{"compound": "low-cristobalite SiO2(101) (single-silanol coverage: 4.9 nm⁻²)", "system": "band of the bend of CH bonded to two C and Hf (mixed with the C-C stretch of CH bonded to two C and Hf; skeletal bend at Hf bonded to six C and two O; the 4th highest in wavenumber of 7 such; one mode per cell) at the reacting site after the step O-H* + Hf(MeCp)2Me(OMe) → O-Hf(MeCp)Me(OMe)* + MeCpH, 1.6 nm² cell", "method": "PBEsol", "remark": "such values missed their lab check in r2SCAN+rVV10; the product may have lower forms", "harmonic frequency [cm⁻¹]": 930}
{"compound": "otherwise H-covered Si(110)", "system": "band of the umbrella of GeH3 bonded to Si (mixed with the umbrella of GeH3 bonded to Ge; one mode per cell) at the reacting site after the step Ge2H6(g) → GeH3* + GeH3* (at two bonded surface atoms (bare Si and bare Ge)), 1.3 nm² cell", "method": "r2SCAN+rVV10", "remark": "the product may have lower forms", "harmonic frequency [cm⁻¹]": 792, "harmonic wavenumber with deuterium substituted for hydrogen [cm⁻¹]": 568}